DFT results

## ZrWSn2Se6S2 (space group C2/m)
r²SCAN+D3(BJ)-ATM results
remark: doubtful: the cell and its end members may not have kept one structure
formation energy referenced to the C2/m phases of ZrWSn₂S₈ and ZrWSn₂Se₈: 5.024 meV/atom